ordered Cd0.875Hg0.125Se0.875Te0.125 [Cm], neutral point defect H_i, 32 atoms/cell by DFT (r2SCAN) => largest shift of a host atom 1.340 Å